Simulation summary

Formula, Symmetry, Theory, Remark, "Energy of mixing ΔE_mix (reference states: PtAlO4 and NiAlO4, both in space group Pmmm) [meV/atom]"
orthorhombic NiPtAl2O8, Pmmm, BEEF-vdW, doubtful: the cell and its end members may not have kept one structure, -9.325